Computed values

a-SiO2 with 4.1 surface OH sites per nm², etch step (*O)3SiF + PF3(g) → (*O)2SiF2 + *OPF2 (PF3 breaking the Si-O back bond), cleavage of the 1.63 Å bond of the Si initially coordinated by F at 1.58 Å and O at 1.60, 1.61 and 1.63 Å, cell area 1.45 nm²
functional: r2SCAN+rVV10
remark: this method missed its lab check on barriers; one patch of a glass that a learned potential made; one site of one small amorphous model; the reference surface relaxed to a lower form; the surface is metastable, as it has a lower form
E_act (adsorbed reactants → TS): 2.00 eV
barrier height relative to the separated reactants: 1.55 eV
reverse barrier height: 2.84 eV
overall barrier height (largest energy of any state relative to any preceding state): 2.00 eV

amorphous In-Ga-Zn oxide (In:Ga:Zn = 3:2:1), O atom (bonded to 1 In and 2 Ga; to 2 In and 2 Ga without the defect; 2.13 Å from the defect) at an O vacancy (charge +2; the missing O was bonded to 2 In and 1 Ga; nearest metals In at 2.2 Å, Ga at 2.3 Å, In at 2.6 Å, In at 3.0 Å and Ga at 3.4 Å)
functional: LAK on r2SCAN geometries
remark: such values missed their lab check; a learned potential made the glass
¹⁷O quadrupolar coupling constant C_Q: 4.49 MHz

amorphous In-Ga-Zn oxide (In:Ga:Zn = 4:1:1), In atom (bonded to 4 O; to 6 O without the defect; 2.55 Å from the defect) at an O vacancy holding one H (charge -1; as H on metal; the missing O was bonded to 3 In and 1 Ga; nearest metals In at 1.6 Å, In at 1.7 Å, In at 2.5 Å, In at 3.3 Å and In at 3.4 Å)
functional: r²SCAN
remark: not checked against measurements; a learned potential made the glass; it may ionize in a larger cell; metals trap two of the electrons, and in HSE06 such forms are almost never as stable as charge +1; without the cell's charged background, about 0.2 eV higher per unit of positive charge; with the core hole its sign may differ
initial-state In 1s core-level shift (CLS) from the mean In binding energy in the defect-free film: 0.09 eV
change in the atom's initial-state In 1s binding energy on introducing the defect: 0.17 eV

isolated neutral Al–P atom pair, lowest state identified, negative values mean the phosphorus end is negative
functional: scalar-relativistic r2SCAN
dipole moment μ at an interatomic distance of 1.5 Å: -2.76 D
dipole moment μ at an interatomic distance of 1.6 Å: -3.09 D
dipole moment μ at an interatomic distance of 1.8 Å: -3.53 D
dipole moment μ at an interatomic distance of 2 Å: -2.23 D